Computed values

- CrO3 in Ama2, No. 40, +1% uniaxial strain along [100]: r2SCAN (remark: doubtful) hole eff. mass (directional harmonic avg.) 2.178 mₑ
- Pb2GaNbO6 in P4/mmm, No. 123, +1% biaxial strain in the (100) plane: PBE hole eff. mass (directional harmonic avg.) 0.490 mₑ
- rock-salt MgS in Fm-3m, No. 225: PBE hole eff. mass (directional harmonic avg.) 0.501 mₑ
- cubic BaTiO3 in Pm-3m, No. 221, -1.6% biaxial strain in the (001) plane: LDA hole eff. mass (directional harmonic avg.) 1.082 mₑ, strain energy 8.325 meV atom⁻¹, average in-plane stress (tensile positive) -6.941 GPa
- Zr2GeSiO8 in I-4, No. 82, +2% biaxial strain in the (100) plane, other dimensions held: PBE hole eff. mass (directional harmonic avg.) 1.570 mₑ, strain energy 10.69 meV atom⁻¹, average in-plane stress (tensile positive) 8.277 GPa
- TiSiO4 in C2221, No. 20: PBE (remark: doubtful) hole eff. mass (directional harmonic avg.) 1.775 mₑ
- Cs2PbSnCl6 in P4/mmm: PBE hole eff. mass (directional harmonic avg.) 0.164 mₑ
- WMoSe4, ultrathin sheet, +2.25% uniaxial strain along a shortest lattice vector: PBE hole eff. mass (directional harmonic avg.) 0.516 mₑ, strain energy 5.129 meV atom⁻¹, uniaxial stress (tension positive) 2.246 N/m
- Cs4RhCuC4 in P-3m1, +4.5% biaxial strain in the (11-20) plane, other dimensions held: PBEsol (remark: doubtful) hole eff. mass (directional harmonic avg.) 4.000 mₑ, strain energy 43.25 meV atom⁻¹
- Li3Ta2NbO9 in P-3m1, No. 164: PBE hole eff. mass (directional harmonic avg.) 1.760 mₑ
- CsLuC2O6 in C2/c, No. 15: PBEsol (remark: doubtful) hole eff. mass (directional harmonic avg.) 2.597 mₑ
- zinc-blende AlSb, +3% biaxial strain in the (110) plane, other dimensions held: mBJ hole eff. mass (directional harmonic avg.) 0.200 mₑ; vs experiment: unstrained AlSb (F-43m): hole mass = 0.4 m_e
- Zn5S3Se2 in R3m, No. 160: PBEsol hole eff. mass (directional harmonic avg.) 0.349 mₑ
- 24R-SiC in R3m, No. 160, +1.5% biaxial strain in the (0001) plane: GFN1-xTB (tight binding) hole eff. mass (directional harmonic avg.) 0.764 mₑ; vs experiment: unstrained SiC (4H, P63mc): hole mass = 1 m_e (300 K)
- PbMg2SSe2 in P-3m1, No. 164: LDA hole eff. mass (directional harmonic avg.) 0.330 mₑ
- YNbO4 in P-4m2: PBE hole eff. mass (directional harmonic avg.) 1.466 mₑ
- Sn3GeO8 in C2/m, No. 12, -0.8% uniaxial strain along [010]: PBEsol hole eff. mass (directional harmonic avg.) 1.426 mₑ, strain energy 0.780 meV atom⁻¹, axial stress under uniaxial loading (tensile positive) -2.606 GPa
- CsLiPb2Cl6 in P4/mmm, No. 123, at 4.5 GPa: PBE hole eff. mass (directional harmonic avg.) 0.355 mₑ
- Ag2In2IClBr2 in P4mm, No. 99: PBE hole eff. mass (directional harmonic avg.) 0.797 mₑ, c11 22.04 GPa, c12 13.15 GPa, c13 1.07 GPa, c33 2.12 GPa
- SnMgO2 in P21/m, No. 11, -1.5% biaxial strain in the (001) plane, other dimensions held: PBE+D3(BJ) (remark: doubtful) hole eff. mass (directional harmonic avg.) 1.316 mₑ
- In3GaSe3S in P3m1, No. 156: r2SCAN+D4 hole eff. mass (directional harmonic avg.) 0.254 mₑ
- Al2TaPO8 in P2, No. 3: PBE hole eff. mass (directional harmonic avg.) 1.743 mₑ
- Li2BiNbO6 in Amm2, No. 38, -1.5% uniaxial strain along [010]: LAK (remark: doubtful) hole eff. mass (directional harmonic avg.) 3.567 mₑ
- MgSn3O4 in P4mm: r2SCAN+rVV10 hole eff. mass (directional harmonic avg.) 0.940 mₑ
- monoclinic AlNbO4, +0.5% uniaxial strain along [100]: PBE (remark: doubtful) hole eff. mass (directional harmonic avg.) 3.088 mₑ
- beta-Si3N4 in P63/m, -1% biaxial strain in the (0001) plane: PBE hole eff. mass (directional harmonic avg.) 1.003 mₑ, average in-plane stress (tensile positive) -5.546 GPa
- Ir2ClBr5 in Amm2, No. 38: r2SCAN hole eff. mass (directional harmonic avg.) 2.775 mₑ
- Mg4ZrSnO8 in P2/m, No. 10, +4.5% biaxial strain in the (001) plane, other dimensions held: LAK hole eff. mass (directional harmonic avg.) 2.148 mₑ
- MnNiC2O6 in R-3, No. 148: PBEsol (remark: doubtful) hole eff. mass (directional harmonic avg.) 3.371 mₑ
- NaSr2Ta3O10 in P4/mmm, No. 123: PBE (remark: doubtful) hole eff. mass (directional harmonic avg.) 2.007 mₑ
- Li4GeCO6 in C2, No. 5, at 8 GPa: mBJ hole eff. mass (directional harmonic avg.) 2.078 mₑ
- AlBN2 in R3m, No. 160, -0.5% uniaxial strain along [0001]: SCAN (remark: doubtful) hole eff. mass (directional harmonic avg.) 0.675 mₑ